{"formula": "palladium(001)/lanthanum aluminate (10−10) stack", "xc": "r²SCAN+rVV10", "metal–substrate distance [Å]": 1.63}
{"formula": "MAX-phase V₂GaC(0001) on top of fcc copper(110), lattice match 2", "xc": "r²SCAN+rVV10", "separation work [J/m²]": 4.08, "smallest cross-interface atomic separation [Å]": 2.43, "contact potential Vc [eV]": 0.357}